Computed values

PdMgSrGe₂ (100) surface in I-4m2, 8.6 Å film
functional: HSE12s
theoretical band gap: 0.00 eV

In3AlP4 in R-3m, neutral P vacancy (next to 3 Al and 3 In), 32-atom cell, from the pure elements
functional: HSE
remark: doubtful: it includes the strain energy of another functional's geometry
defect formation energy: -0.24 eV

ZnLaAsN (11-20) surface in R3m, 5.9 Å film
functional: mBEEF
remark: doubtful: it includes the strain energy of another functional's geometry
surface energy: 0.74 J/m2

GaPt₂Mg in P4/mmm, Mg_Pt× defect, 32-atom cell
functional: GGA-PBEsol
density of states within about 0.4 eV of the Fermi level: 0.291 states/eV per atom